According to PBEsol, hexagonal V2GaC (No. 194) (under biaxial strain of -1% in the (0001) plane) has an atomic volume of 11 A^3/atom.
According to LDA (VWN), cubic Nb3Sn (+3% biaxial strain parallel to (001), zero out-of-plane strain) has an electronic density of states near the Fermi level (within about 0.2 eV) of 1.390 states/eV per atom.
According to mBJ, monoclinic AgZnGaS3 (No. 8) (under biaxial strain of -2% in the (001) plane) has a directionally averaged hole effective mass (harmonic mean) of 1.339 m_0.
At the LDA level, hexagonal YPtPdIn (No. 186) shows an electronic density of states near the Fermi level (within about 0.2 eV) of 0.559 states/eV per atom.
According to r2SCAN+D3(BJ), triclinic N2S7 (No. 2) has an atomic volume of 21 A^3/atom.
At the PBEsol level, Ti3Mn5Co3Zn (P3m1) shows a theoretical density of 7.700 g cm⁻³, an average distance from each atom to its closest neighbor of 2.412 Å, a lattice parameter a of 4.664 Å, a lattice parameter c of 7.561 Å and a mean Ti-site bond distance (CN = 16) of 2.756 Å.
According to r2SCAN, monoclinic Li2Cu2CrTe4 (No. 12) has an atomic volume of 23 A^3/atom.
According to r2SCAN, tetragonal RbKHfCl6 (No. 82) has a bulk modulus of 13 GPa.
According to WC, zinc-blende ZnSe (+1.2% shear, axes [110] and [001]) has a calculated E_g^dir of 1.290 eV. Experimentally, unstrained ZnSe (F-43m) has a band gap of 2.8 eV (0 K).
At the HSEsol level, orthorhombic Gd2B3C2 (No. 65) (under uniaxial strain of +1.5% in the [001] direction) shows an electronic density of states near the Fermi level (within about 0.2 eV) of 0.218 states/eV per atom, a spin polarisation near the Fermi level of 10.70 % and a maximum spin magnetic moment on a single atom of 7.064 μB.
According to PBEsol, hexagonal NaInSbH (No. 186) has an atomic volume of 24 A^3/atom.
According to LDA, rhombohedral Mo5Al2C2N (No. 166) (at p = 5 GPa) has an electronic density of states near the Fermi level (within about 0.2 eV) of 0.843 states/eV per atom.